Computed values

Y3Sc3IrSi2 in P-62m
functional: r²SCAN
ε_2^inter(0.5 eV): 28
ε_2^inter(0.75 eV): 34
ε_2^inter(1 eV): 38
ε_2^inter(1.25 eV): 32
ε_2^inter(1.5 eV): 21
ε_2^inter(2 eV): 11